At the RPBE ΔSCF on r2SCAN+rVV10 geometries level, a Br atom (bonded to Si, and to Ru of the surface; one of 2 alike) of intact adsorbed SiBr4 on clean (110)-oriented RuAl surface (coverage 1.00 per nm²) (remark: its lab check passed, but had no case like this; at best metastable, as a reacted form is lower) shows an E_B(Br 3d5/2) (E_F = 0, calibrated to one experimental line) of 70.41 eV. According to r2SCAN+rVV10, a rearranged form of amorphous Al2O3 with OH, after replacing 5.4 OH per nm² by Cl (1.11 nm² cell) (remark: a rebuilt layer, which a real surface needn't reach; one patch of a glass that a learned potential made) has a vacuum-level shift ΔE_vac from the unmodified surface, with the slab-interior potential as reference of 2.82 eV. At the optB86b-vdW on r2SCAN geometries level, the point defect V_N^0 in tantalum(III) nitride (space group #187) (rich limits set by the pure elements or spontaneous vacancies, ignoring other compounds) (remark: not checked against measurements; may not be converged with the cell's size) shows an energy of formation at Ta-rich chemical potentials of 2.38 eV and an energy of formation at N-rich chemical potentials of 5.05 eV. At the LAK level, Al5Mo (space group R-3c) (r2SCAN structure) shows a ρ₀λ product along a (constant mean free path approximation) of 22.4 ×10⁻¹⁶ Ω m², a product of bulk resistivity and electron mean free path for current along c, with constant mean free path of 20.0 ×10⁻¹⁶ Ω m² and a ρ×λ figure of merit (constant mean free path, from the isotropic average of the conductivity tensor) of 21.5 ×10⁻¹⁶ Ω m². At the LDA level, Si-doped polar orthorhombic (Pca2_1) HfO2 with Si on 3.12% of the cation sites and uncompensated vacancies on 3.12% of the O sites (stress-free, one quasi-random Hf31SiO62 cell) (remark: not checked against measurements) shows a unit-cell parameter a of 5.179 Å, a b lattice parameter of 4.957 Å and a c lattice parameter of 4.958 Å. At the PBE0-D3(BJ) level, the gas-phase reaction [CrO2Cl2]2 → 2 CrO2Cl2 (remark: not checked against measurements; the dimer is a loose pair) shows a ΔH_diss(298 K) of 8.3 kJ/mol and a ΔS of reaction at T = 298 K and p = 1 bar of 146 J/(mol K). At the LAK on r2SCAN geometries level, bulk Ge (Fd-3m) containing B_Ge defects at a site fraction of 1.85% (8.1×10²⁰ cm⁻³) (periodic array of neutral dopants, at the undoped r2SCAN lattice, no spin-orbit coupling, conduction band edge taken at L) (remark: not checked against measurements) shows a zone-folding-corrected Fermi velocity ratio v_F(doped)/v_F(undoped band) of 0.99, a Fermi-surface spectral weight of the unfolded band of 99 %, a proportion of the band's wavefunction weight on B sites at E = E_F of 1.4 % and a band weight on replaced host atom (undoped, at FS) of 1.9 %. According to harmonic transition-state theory on optB88-vdW//rev-vdW-DF2, the reaction Rh(Me-amd)(CO)* → Rh(Me-amd)* + CO* on Si-terminated MnP-type RhSi(011) (axes b < a < c) (Me-amd: N,N'-dimethylacetamidinate) (remark: the same calculation in rev-vdW-DF2 missed its lab check on barriers) has a decadic logarithm of the forward rate coefficient in s⁻¹ at 200 °C of 0.1, a decadic logarithm of the forward rate coefficient in s⁻¹ at 300 °C of 2.3, a decadic logarithm of the forward rate coefficient in s⁻¹ at 400 °C of 3.8 and a common logarithm of the rate constant of the back reaction in s⁻¹ per site, at 300 °C and unit coverages of 7.4. At the HSE06 on r2SCAN+rVV10 geometries level, an M-phase (P21/c) HfO2 (001) film with 6 layers of metal ions and vacuum on both sides (with 2 × (O replaced by 2 F) on each face per 26 Å² cell) (remark: not checked against measurements; the k-mesh can miss a band edge) shows an ionisation energy I (mean of top and bottom faces) of 10.45 eV, a mean of the top- and bottom-surface EAs of 4.63 eV and a calculated band-gap energy (counting any surface states) of 5.81 eV. According to CCSD(T)//ωB97X-D3(BJ), the electron-impact fragmentation of CF3NF2 gas into the cation NF2CF2⁺ and the atomic anion F⁻ (parent molecule: pentafluoromethylamine) (remark: not checked against measurements) has a 0 K thermochemical limit for the reaction of 10.83 eV. At the ωB97X-D3(BJ) level, gaseous CCl2BrI (name: bromodichloroiodomethane) shows a bond angle ∠(Cl–C–I) of 110 deg. At the harmonic transition-state theory on r2SCAN+rVV10//rev-vdW-DF2 level, the elementary step Al(CH3)Br* + * → Al(CH3)* + Br* on Mo(111) (remark: the same calculation in rev-vdW-DF2 missed its lab check on barriers) shows a decadic logarithm of the forward rate coefficient in s⁻¹ at 200 °C of 10.7, a decadic logarithm of the forward rate coefficient in s⁻¹ at 300 °C of 11.0, a decadic logarithm of the forward rate coefficient in s⁻¹ at 400 °C of 11.2 and a common logarithm of the rate constant of the back reaction in s⁻¹ per site, at 300 °C and unit coverages of 6.7. At the r2SCAN+rVV10 level, a gain peak (mostly the Si-H stretch of SiH bonded to three Si) in the infrared difference spectrum (after less before, reacting groups only, field normal to the surface, 20 cm-1 line width) of the step GeH4(g) → GeH3* + H* (at two bonded surface atoms (bare Si and bare Si)) on otherwise H-terminated Si(110) (1.3 nm² cell) (remark: not checked against measurements; this method's intensities are noisy on Si and Ge, and weak ones by twofold or more; the product may have lower forms) shows a per-cell gain in infrared absorption intensity, given as that of one equally tall line of 7.4 km/mol. At the PBE0-D3(BJ)//ωB97X-D3(BJ) level, the gas-phase ion-pair formation e⁻ + Ru(CO)4(CNMe) → Ru(CO)3(CNMe)⁻ + CO⁺ + e⁻ (CNMe: methyl isocyanide) (remark: not checked against measurements) shows a 0 K thermochemical limit for the reaction of 14.10 eV. At the PBE0-D3(BJ)//ωB97X-D3(BJ) level, gaseous Rh(SiH3)(CO)2 (name: dicarbonyl(silyl)rhodium) (remark: not checked against measurements) shows a VIE of 8.12 eV, an ionization energy (adiabatic) of 7.88 eV, an EA_vert of 1.35 eV, an EA_adiab of 1.67 eV and a vertical electron detachment energy of the anion of 1.90 eV. According to ωB97M-V//ωB97X-D3(BJ), gaseous SiCl3(NMe2) (name: trichloro(dimethylamino)silane) has an energy change on structural relaxation of the cation after vertical ionization of -0.59 eV.